| crystal | system | method | remark | O-vacancy filling reaction energy vs. ½N2 (q_empty = 0, q_filled = -1, EF at CBM, favorable below zero) [eV] | O-vacancy filling reaction energy vs. ½N2 (q_empty = +2, q_filled = -1, EF at CBM, favorable below zero) [eV] |
|---|---|---|---|---|---|
| substitutional N at the O site in amorphous InGaZnO4 quenched at 270 K/ps | on a host O site, original nearest neighbours Zn (1.87 Å), Zn (1.98 Å), In (2.08 Å) and In (2.22 Å) | HSE06 (relaxed in HSE06) | a learned potential made the glass; not checked against measurements, and a related check on crystals missed; one site in one model | 0.26 | -0.49 |